According to r²SCAN, TaIrPd (Cmcm) has a (ρλ)_max (worst transport axis) of 40.0 ×10⁻¹⁶ Ω m².